A Ga atom (with a share of the trapped electrons; neighbours O at 1.92, 1.92 and 1.93 Å; nearest metal Zn at 2.54 Å; 1.42 Å from the defect) at an O vacancy with one H 2.5 Å away (charge -1; as H on metal; the missing O was bonded to 2 Ga and 1 Zn; the metals nearest to the vacant site are Ga at 1.4 Å, Zn at 1.6 Å, Ga at 2.9 Å, Ga at 3.4 Å and Zn at 3.4 Å) in In-Ga-Zn oxide (amorphous, 2:3:1 metal atomic ratio) was studied in r2SCAN meta-GGA (remark: such values missed their lab check; a learned potential made the glass; metals trap two of the electrons, and in HSE06 such forms are almost never as stable as charge +1), where its ⁷¹Ga QCC (C_Q) equals -28.6 MHz and its η (EFG) equals 0.62.
An Y–La defect pair (YHf–LaHf) in monoclinic HfO2 (space group P21/c) (charge -1, spin 1/2, about C1 symmetry, nucleus: Hf with 7 O at 2.01 to 2.33 Å, 2.06 Å from the atom with the most spin) was studied in PBEsol on HSE06 geometries (remark: this charge is never the stable one; the isotropic part lacks core polarization), where its ¹⁷⁷Hf isotropic hyperfine parameter a_iso equals -16.4 MHz and its ¹⁷⁷Hf anisotropic hyperfine parameter b (A∥ = a + 2b) equals -1.01 MHz.
Within r2SCAN with HSE06 band edges, interstitial W (W_i) in bixbyite O3Sc2 (μi = μi(pure element) for every species) (remark: a lower state may be missing; not checked against measurements) is found to have a formation energy ΔEf with the Fermi level at the center of the bandgap of 4.91 eV and a lowest-formation-energy charge state at midgap of 2 e.
The reaction Cl* + H* → HCl(g) (recombinative desorption) at the two atoms of the upper terrace's last dimer (Ge-Cl and Ge-H) on otherwise clean Si(001)-2×1 with rebonded SB steps (4.73 nm² cell) was studied in r2SCAN+rVV10 (remark: not checked against measurements; a structure isn't fully relaxed; the steps were kept buckled, though a level form with spins is lower in some methods), where its net reaction energy to the desorbed, separated products equals 1.94 eV, its reaction energy with products still adsorbed equals 1.76 eV and its desorption energy E_des (gaseous product) equals 0.18 eV.
An O atom (neighbours Zn at 1.89 Å (which has 3 O), Zn at 1.98 Å (4 O), Zn at 2.13 Å (4 O), Zn at 2.15 Å (4 O); 1.61 Å from the defect) at an O vacancy (charge +2; the missing O was bonded to 4 Zn; nearest metals Zn at 1.9 Å, Zn at 1.9 Å, Zn at 2.1 Å, Zn at 2.3 Å and Zn at 3.4 Å) in amorphous In-Zn oxide (In:Zn = 1:5) was studied in r2SCAN meta-GGA (remark: not checked against measurements; a learned potential made the glass; includes a lasting rearrangement of the glass; without the cell's charged background, about 0.2 eV higher per unit of positive charge; with the core hole its sign may differ), where its ΔEB(O 1s, initial state) with respect to the pristine-film O average equals 0.80 eV and its initial-state O 1s core-level shift (CLS) from the same atom's binding energy in the pristine structure equals 0.67 eV.
Within LAK on r2SCAN geometries, an O atom (bonded to 3 In and 1 Ga; 3.54 Å from the defect) at an O vacancy holding one H (charge +1; as H on metal; the missing O was bonded to 3 In and 1 Ga; nearest metals In at 2.1 Å, In at 2.3 Å, In at 2.3 Å, Ga at 2.4 Å and Ga at 3.7 Å) in In-Ga-Zn oxide (amorphous, 3:2:1 metal atomic ratio) (remark: such values missed their lab check; a learned potential made the glass) is found to have a ¹⁷O C_Q of 4.53 MHz.
An O atom (in C2H7O3Sn; bonded to C and Sn) of the adsorbed product of the step O-Sn(OMe)3* + H2O → O-Sn(OH)(OMe)2* + MeOH (earlier: Sn(OMe)4 monomer binds at O-H and loses OMe as MeOH) on hydroxylated (0001) slab of wurtzite ZnO (bridging OH: 5.6 nm⁻²) (adsorption density 0.92 nm⁻²) was studied in HSE06 ΔSCF on r2SCAN+rVV10 geometries (remark: not checked against measurements; the slab has an unscreened polarization field; the product may have lower forms), where its core-level O 1s binding-energy shift (relative to O bonded to C and Sn in gaseous Sn(OMe)4) equals -3.16 eV.
Within RPBE//rev-vdW-DF2, the reaction CoCp(CO)2* → Co(cyclo[CCHCHCHCH])(CO)2* + H* on Si-terminated CoSi2(111) precovered with 8.1 Cl per nm² (simulation cell of 1.49 nm² in the surface plane) (remark: the surface itself rearranges; the layer rearranges into a higher form than its reference, and a lower one may exist; it binds differently on the clean surface) is found to have a ΔEa,app (covered − clean), with gas-phase reference states of 2.94 eV.
Within PBEsol on HSE06 geometries, a Mg–Be defect pair (MgGa–BeGa) in hexagonal GaN (charge -1, spin 1/2, about C1 symmetry, nucleus: N with 1 Be at 1.83 Å and 3 Ga at 1.94 to 1.96 Å, 2.79 Å from the atom with the most spin) (remark: the sign means little, as η is near 1) is found to have a ¹⁴N nuclear quadrupole coupling constant of -0.54 MHz.
A Ti–P defect pair (TiSi–PSi) in 4H-CSi (4H polytype, charge 0, C1 symmetry, local vibrational mode: the only one, mostly of atoms other than the defect's P, in a phonon gap) was studied in r2SCAN meta-GGA, where its squared amplitude of the normalized mass-weighted eigenvector on a C atom 1.76 Å from the defect P equals 0.63, its fractional contribution to the mode kinetic energy from a Ti atom in the neighbourhood of the defect equals 0.05 and its squared amplitude of the normalized mass-weighted eigenvector on a C atom 1.82 Å from the defect P equals 0.03.
The reaction GaCl3(g) → GaCl2* + Cl* (dissociative adsorption; GaCl2 goes to the Sn atom and Cl to the Ge atom) at the two atoms of one dimer (bare Ge and bare Sn) on otherwise H-covered Ge(001)-2×1 (2.56 nm² cell) was studied in r2SCAN+rVV10, where its zero-point vibrational contribution to ΔE_ads in the pre-reaction state equals 0.03 eV.
the transition state of the gas-phase ligand metathesis of IrCl(CO)3 with Si2H6 yielding IrH(CO)3 and SiH3SiH2Cl (step 2 of 2 along the singlet reaction coordinate) was studied in ωB97X-D3(BJ), where its d(Ir–Cl) for the bond broken by the reaction equals 2.47 angstrom, its Mayer bond order (MBO) of the Ir–Cl bond cleaved during the reaction equals 0.37, its d(Si–H) for the bond broken by the reaction equals 3.01 angstrom, its Mayer bond order (MBO) of the Si–H bond cleaved during the reaction equals 0.00, its r(Ir–H) for the bond made in the reaction equals 1.62 angstrom and its bond order (Mayer) of the Ir–H bond formed on going from reactants to products equals 0.79.
An O atom (bonded to 3 Ga; 3.90 Å from the defect) at an O vacancy (charge 0; the missing O was bonded to 3 Ga; nearest metals Ga at 1.5 Å, Ga at 1.7 Å, Ga at 2.4 Å, Ga at 3.1 Å and Ga at 3.4 Å) in a-GaZnO (Ga:Zn = 5:1) was studied in HSE06 on r2SCAN geometries (remark: such values missed their lab check; a learned potential made the glass), where its ¹⁷O C_Q equals 6.37 MHz.
Within r2SCAN meta-GGA, interstitial H next to interstitial H in rhombohedral LaAlO3 (space group R-3c) (charge 0, Ci symmetry, atom: one of the defect's two H, with 1 H and 2 La as neighbours) is found to have a largest eigenvalue of the on-site force-constant matrix (all other atoms held fixed) of 30.0 eV/Å², a middle eigenvalue of the on-site force-constant matrix with all other atoms held fixed of 9.39 eV/Å², a smallest eigenvalue of the on-site force-constant matrix with all other atoms held fixed of 2.59 eV/Å² and a harmonic ZPE(H) − ZPE(D) of 84 meV.
the nucleophilic cleavage by F⁻ of the Si–N bond in the Si(OH)3-NHSiH3 cluster model of Si3N4 in aqueous media (explicit solvation by 2 further H2O, 1 mol dm⁻³ etchant, by an associative mechanism) was studied in ωB97M-V/C-PCM//B3LYP-D4 (remark: this method missed its lab check; in ωB97M-V/SMD it lies below a neighboring minimum, so is no barrier from that side), where its Gibbs free energy change at 25 °C from the isolated reactants to the third transition state (transfer of hydrogen) equals 51.4 kJ mol⁻¹ and its ΔG(TS4) vs. separated reactants (Si–N cleavage, 25 °C) equals 35.8 kJ mol⁻¹.
An ordered monolayer of the amine C6H7N (R-NH2 → RNH2*, R = phenyl) on clean Au(111) (surface density 4.58 molecules per nm², 2 in each cell) was studied in BEEF-vdW on rev-vdW-DF2 geometries (remark: this kind of calculation missed its lab check; such changes were mostly too negative; without the herringbone reconstruction; no molecule is bonded to the surface), where its work function shift relative to the uncoated surface equals -0.54 eV.
Within HSE06 ΔSCF on r2SCAN+rVV10 geometries, a Hf atom (in C9H17HfN2; bonded to 2 N and 5 C, and to 2 N of the surface) of reacted HfCp(NMe2)3 (split into C9H17HfN2 (on Al and N) and C2H6N (on Al)) on bare AlN(10-10) surface (adsorption density 0.59 nm⁻²) (remark: its lab check passed, but had no case like this; its calibration, in a metal, may not carry over; other products may be lower; less sure, as electrons probably drifted into a level that the hole pulls down; less sure for a transition metal in a compound) is found to have a binding energy Eb of the hafnium 4f7/2 level with respect to the vacuum level of the surface without adsorbates (calibrated to one measured line) of 21.58 eV.
Within rev-vdW-DF2 with HSE06 band edges, Ir on Cd's site in zinc-blende CdTe (space group F-43m) (with the pure elements as reservoirs) (remark: not checked against measurements) is found to have a formation energy ΔEf with the Fermi level at the center of the bandgap of 3.10 eV and a lowest-formation-energy charge state at midgap of 0.00 e.
Within r2SCAN meta-GGA, a Se–Cu defect pair (SeAs–CuGa) in zinc-blende AsGa (charge-state-specific ground-state geometry) is found to have an algebraically smallest eigenvalue of Pij, the elastic dipole tensor, in the 0 charge state (positive if the crystal expands) of -5.3 eV, an intermediate eigenvalue of the elastic dipole tensor in charge state 0 (positive for lattice expansion) of 0.3 eV and a maximum eigenvalue of the elastic dipole tensor Pij for q = 0 (positive = expansive) of 0.4 eV.
Within HSE06 on r2SCAN geometries, an In atom (bonded to 5 O; 3.85 Å from the defect) at interstitial H (charge -1; as H on metal; nearest metals In at 1.7 Å, In at 2.0 Å, In at 3.1 Å, In at 3.5 Å and Ga at 3.7 Å) in In-Ga-Zn oxide (amorphous, 10:1:1 metal atomic ratio) (remark: such values missed their lab check, which had only other elements; a learned potential made the glass; usually not the lowest form at this charge) is found to have a nuclear quadrupole interaction constant C_Q(¹¹⁵In) of -153 MHz.
Within RPBE//rev-vdW-DF2, the reaction HCOOH* → HCOO* + H* on Ir(111) precovered with 2.5 Me-amd per nm² (1.61 nm² cell, Me-amd: N,N'-dimethylacetamidinate) (remark: not checked against measurements) is found to have an energy change of the surface reaction, each species adsorbed on its own of 0.09 eV.
Within ωB97M-V/SMD//B3LYP-D4, the Si-Si bond-breaking attack of OH⁻(aq) on the Si(SiH3)(OH)2-SiH3 cluster model of silicon (explicit solvation by 2 further H2O, 1 mol dm⁻³ etchant, by an associative mechanism) (remark: this method missed its lab check) is found to have an electronic energy of the entrance-channel complex relative to the separated-reactant asymptote of -83.4 kJ mol⁻¹, an Eel(TS1, Si-O formation) − Eel(separated reactants) of -43.4 kJ mol⁻¹, an electronic energy of INT1 (adduct) relative to the isolated reactants of -71.9 kJ mol⁻¹, an electronic energy of transition state 2, where the silicon–silicon bond breaks, relative to infinitely separated reactants of -61.5 kJ mol⁻¹, an Eel(INT2, bond cleaved, new group on the center) − Eel(separated reactants) of -92.8 kJ mol⁻¹ and an electronic energy of TS3 (H transfer) relative to the separated reactants of -78.4 kJ mol⁻¹.
Within LAK on r2SCAN geometries, a Zn atom (bonded to 5 O; 3.64 Å from the defect) at an O vacancy holding one H (charge -1; as H on metal; the missing O was bonded to 4 Zn; nearest metals Zn at 1.6 Å, Zn at 1.8 Å, Zn at 1.8 Å, Zn at 2.3 Å and Zn at 3.1 Å) in amorphous In-Ga-Zn oxide (In:Ga:Zn = 1:3:6) (remark: such values missed their lab check; a learned potential made the glass; metals trap two of the electrons, and in HSE06 such forms are almost never as stable as charge +1) is found to have a ⁶⁷Zn quadrupolar coupling constant C_Q of -18.3 MHz.
Within PBEsol on r2SCAN geometries, Y on Zr's site (2.9 Å into the monoclinic ZrO2(010) from the electrode's outer plane; nearest its centre are Y at 0.0 Å, O at 2.1 Å and O at 2.2 Å) in a stack of TiN(001)/monoclinic ZrO2(010)/TiN(001) capacitor with excess oxygen (5.5 atoms/nm²) (remark: atoms' shifts narrowly missed their lab check; one small model of the interface) is found to have an O 1s ΔBE due to the defect (initial state, single atom, r = 2.1 Å from the defect centre) of -0.19 eV, a defect-induced initial-state O 1s binding-energy shift averaged over 3 atoms 2.2 Å from the defect center of -0.20 eV, an O 1s ΔBE due to the defect (initial state, single atom, r = 2.3 Å from the defect centre) of -0.14 eV, an initial-state O 1s BE shift due to the defect for the atom with the lower of 2 distinct values 2.5 Å from its center of -0.09 eV, an initial-state contribution to the defect-induced O 1s binding-energy shift ΔEB of an individual atom 2.5 Å from the defect center (algebraically higher of 2 distinct shifts at that distance) of 0.13 eV and a Ti 2p ΔBE due to the defect (initial state, single atom, r = 3.2 Å from the defect centre) of -0.08 eV.